BiIn2S6Sb [Pmn21, No. 31] was studied in PBEsol, where its unit-cell edge length a equals 3.871 Å, its lattice constant b equals 9.290 Å, its lattice parameter c equals 13.04 Å, its ρ equals 5.333 g cm⁻³ and its mean nearest-neighbour (NN) spacing equals 2.582 Å.

Within r2SCAN, InN4ScY2 [Cmmm, No. 65] is found to have a unit-cell edge length a of 6.701 Å, a lattice constant b of 9.528 Å, a lattice parameter c of 3.373 Å, a ρ of 6.071 g cm⁻³, a mean nearest-neighbour (NN) spacing of 2.336 Å and a d_min(Y–first shell) of 2.379 Å.